Simulation summary

1. Bi5SbSe4Te5 (space group Cm, No. 8), -2.4% biaxial strain in the (001) plane: PBE+D3(BJ) longest distance from Sb to its first shell of neighbours 3.153 Å, strain normal to the (001) plane 2.684 %
2. Ga3As2Sb (space group Imm2): DFT (PBEsol) longest distance from Sb to its first shell of neighbours 2.638 Å
3. CdSb-type SbZn, at 2 GPa: DFT (PBEsol) longest distance from Sb to its first shell of neighbours 2.827 Å, change in volume -3.190 %
4. ordered Ga0.875Al0.125Sb (space group Pmm2, No. 25), -0.8% biaxial strain in the (001) plane: DFT (PBEsol) longest distance from Sb to its first shell of neighbours 2.658 Å, strain normal to the (001) plane 0.744 %
5. AsGa4P2Sb (space group Amm2, No. 38), -1.5% uniaxial strain along [100]: DFT (r2SCAN) longest distance from Sb to its first shell of neighbours 2.572 Å, mean transverse strain 0.320 %
6. InSb (space group Immm): DFT (PBEsol) longest distance from Sb to its first shell of neighbours 3.202 Å
7. AlAs4Ga4Sb (space group Imm2, No. 44), -2.4% uniaxial strain along [001]: DFT (PBE) longest distance from Sb to its first shell of neighbours 2.621 Å, mean transverse strain 0.757 %
8. O5SbTa (space group Pm, No. 6), +1.6% biaxial strain in the (100) plane: DFT (LDA) longest distance from Sb to its first shell of neighbours 2.101 Å, strain normal to the (100) plane -1.569 %
9. ordered AlAs0.875Sb0.125 (space group Pm, No. 6), +2.4% uniaxial strain along [010]: DFT (r2SCAN) longest distance from Sb to its first shell of neighbours 2.641 Å, mean transverse strain -0.574 %
10. dyscrasite (Ag3Sb) (space group Pmm2, No. 25), +1.6% uniaxial strain along [100]: DFT (r2SCAN) longest distance from Sb to its first shell of neighbours 3.240 Å, mean transverse strain -0.638 %
11. BaSb2 (space group P21/m, No. 11), -2.4% uniaxial strain along [001]: DFT (PBEsol) longest distance from Sb to its first shell of neighbours 2.951 Å, mean transverse strain 0.703 %
12. Sb2WO6 (space group Aea2), +3% biaxial strain in the (010) plane: DFT (PBEsol) longest distance from Sb to its first shell of neighbours 2.575 Å, strain normal to the (010) plane -4.009 %
13. BiSb3Se2Te4 (space group Cm, No. 8), +2.25% uniaxial strain along [010]: PBE+D3(BJ) longest distance from Sb to its first shell of neighbours 3.129 Å, mean transverse strain -0.754 %
14. Au4SbSn (space group R3, No. 146): DFT (r2SCAN) (remark: doubtful) longest distance from Sb to its first shell of neighbours 3.607 Å
15. FeO4Sb (space group F222, No. 22): DFT (r2SCAN) longest distance from Sb to its first shell of neighbours 1.975 Å
16. BiSb3SeTe5 (space group Cm, No. 8), +1.2% biaxial strain in the (100) plane: PBE+D3(BJ) longest distance from Sb to its first shell of neighbours 3.216 Å, strain normal to the (100) plane -1.297 %